1. TiMoCrMn [F-43m]: r2SCAN ε_2 at 3 eV excluding the intraband (Drude) term 28, ε_2 at 5 eV excluding the intraband (Drude) term 13
2. Ag2Pd5Sc [I4/mmm]: r2SCAN ε_2 at 3 eV excluding the intraband (Drude) term 13, ε_2 at 5 eV excluding the intraband (Drude) term 5.8
3. Y8Sn3Te4S [R-3m]: r2SCAN+rVV10 ε_2 at 3 eV excluding the intraband (Drude) term 7.7, ε_2 at 5 eV excluding the intraband (Drude) term 8.0
4. Ru2LaSb2 [I4/mmm]: r2SCAN ε_2 at 0.5 eV excluding the intraband (Drude) term 26, ε_2 at 0.75 eV excluding the intraband (Drude) term 23, ε_2 at 1 eV excluding the intraband (Drude) term 17, ε_2 at 1.25 eV excluding the intraband (Drude) term 14, ε_2 at 1.5 eV excluding the intraband (Drude) term 15, ε_2 at 2 eV excluding the intraband (Drude) term 18
5. Ca2PtZn [P4/mmm]: r2SCAN ε_2 at 3 eV excluding the intraband (Drude) term 4.8, ε_2 at 5 eV excluding the intraband (Drude) term 3.8
6. Zn3CuIr2 [Cmmm]: r2SCAN ε_2 at 0.5 eV excluding the intraband (Drude) term 25, ε_2 at 0.75 eV excluding the intraband (Drude) term 29, ε_2 at 1 eV excluding the intraband (Drude) term 29, ε_2 at 1.25 eV excluding the intraband (Drude) term 28, ε_2 at 1.5 eV excluding the intraband (Drude) term 25, ε_2 at 2 eV excluding the intraband (Drude) term 20
7. In3Ir2NiY3 [P-62m]: r2SCAN ε_2 at 0.5 eV excluding the intraband (Drude) term 58, ε_2 at 0.75 eV excluding the intraband (Drude) term 51, ε_2 at 1 eV excluding the intraband (Drude) term 37, ε_2 at 1.25 eV excluding the intraband (Drude) term 28, ε_2 at 1.5 eV excluding the intraband (Drude) term 22, ε_2 at 2 eV excluding the intraband (Drude) term 18
8. SnRuCa [P4/nmm]: r2SCAN ε_2 at 0.5 eV excluding the intraband (Drude) term 5.4, ε_2 at 0.75 eV excluding the intraband (Drude) term 22, ε_2 at 1 eV excluding the intraband (Drude) term 28, ε_2 at 1.25 eV excluding the intraband (Drude) term 28, ε_2 at 1.5 eV excluding the intraband (Drude) term 22, ε_2 at 2 eV excluding the intraband (Drude) term 15
9. ZnPtRh2Sc4 [R-3m]: r2SCAN ε_2 at 0.5 eV excluding the intraband (Drude) term 116, ε_2 at 0.75 eV excluding the intraband (Drude) term 70, ε_2 at 1 eV excluding the intraband (Drude) term 33, ε_2 at 1.25 eV excluding the intraband (Drude) term 16, ε_2 at 1.5 eV excluding the intraband (Drude) term 10, ε_2 at 2 eV excluding the intraband (Drude) term 8.1
10. AlNi4Zr2Sb [P-3m1]: r2SCAN ε_2 at 3 eV excluding the intraband (Drude) term 17, ε_2 at 5 eV excluding the intraband (Drude) term 11
11. Pt3Ir3Zr2 [Pmmm]: r2SCAN ε_2 at 3 eV excluding the intraband (Drude) term 29, ε_2 at 5 eV excluding the intraband (Drude) term 12
12. ScB9N [R-3m]: r2SCAN ε_2 at 3 eV excluding the intraband (Drude) term 3.9, ε_2 at 5 eV excluding the intraband (Drude) term 7.5
13. Ag3MgCa2 [P63/mmc]: r2SCAN ε_2 at 3 eV excluding the intraband (Drude) term 2.0, ε_2 at 5 eV excluding the intraband (Drude) term 4.6
14. LaCu2Ge2 [P4/nmm]: r2SCAN ε_2 at 0.5 eV excluding the intraband (Drude) term 65, ε_2 at 0.75 eV excluding the intraband (Drude) term 36, ε_2 at 1 eV excluding the intraband (Drude) term 22, ε_2 at 1.25 eV excluding the intraband (Drude) term 17, ε_2 at 1.5 eV excluding the intraband (Drude) term 13, ε_2 at 2 eV excluding the intraband (Drude) term 17
15. Zn3Pr [Pnma]: r2SCAN ε_2 at 3 eV excluding the intraband (Drude) term 16, ε_2 at 5 eV excluding the intraband (Drude) term 6.7
16. simple cubic tin: r2SCAN ε_2 at 0.5 eV excluding the intraband (Drude) term 29, ε_2 at 0.75 eV excluding the intraband (Drude) term 41, ε_2 at 1 eV excluding the intraband (Drude) term 104, ε_2 at 1.25 eV excluding the intraband (Drude) term 33, ε_2 at 1.5 eV excluding the intraband (Drude) term 16, ε_2 at 2 eV excluding the intraband (Drude) term 6.3
17. TiPdCu [Pnma]: r2SCAN ε_2 at 3 eV excluding the intraband (Drude) term 18, ε_2 at 5 eV excluding the intraband (Drude) term 9.4
18. TiSc4N5 [I4/mmm]: r2SCAN ε_2 at 3 eV excluding the intraband (Drude) term 6.8, ε_2 at 5 eV excluding the intraband (Drude) term 7.3
19. Cu4Mg8Y [I4/mmm]: r2SCAN ε_2 at 0.5 eV excluding the intraband (Drude) term 146, ε_2 at 0.75 eV excluding the intraband (Drude) term 64, ε_2 at 1 eV excluding the intraband (Drude) term 34, ε_2 at 1.25 eV excluding the intraband (Drude) term 20, ε_2 at 1.5 eV excluding the intraband (Drude) term 13, ε_2 at 2 eV excluding the intraband (Drude) term 15
20. PdPt2Zn3 [P4/mmm]: r2SCAN ε_2 at 0.5 eV excluding the intraband (Drude) term 21, ε_2 at 0.75 eV excluding the intraband (Drude) term 19, ε_2 at 1 eV excluding the intraband (Drude) term 12, ε_2 at 1.25 eV excluding the intraband (Drude) term 12, ε_2 at 1.5 eV excluding the intraband (Drude) term 12, ε_2 at 2 eV excluding the intraband (Drude) term 13
21. Cu2PdMg [P4/mmm]: r2SCAN ε_2 at 0.5 eV excluding the intraband (Drude) term 48, ε_2 at 0.75 eV excluding the intraband (Drude) term 34, ε_2 at 1 eV excluding the intraband (Drude) term 31, ε_2 at 1.25 eV excluding the intraband (Drude) term 27, ε_2 at 1.5 eV excluding the intraband (Drude) term 25, ε_2 at 2 eV excluding the intraband (Drude) term 12
22. thiospinel CoNi2S4 [Fd-3m]: r2SCAN ε_2 at 3 eV excluding the intraband (Drude) term 10, ε_2 at 5 eV excluding the intraband (Drude) term 3.0
23. CsCl-type nickel beryllide: r2SCAN ε_2 at 3 eV excluding the intraband (Drude) term 9.9, ε_2 at 5 eV excluding the intraband (Drude) term 5.3
24. NiLaSi [P63/mmc]: r2SCAN ε_2 at 0.5 eV excluding the intraband (Drude) term 51, ε_2 at 0.75 eV excluding the intraband (Drude) term 60, ε_2 at 1 eV excluding the intraband (Drude) term 35, ε_2 at 1.25 eV excluding the intraband (Drude) term 20, ε_2 at 1.5 eV excluding the intraband (Drude) term 16, ε_2 at 2 eV excluding the intraband (Drude) term 12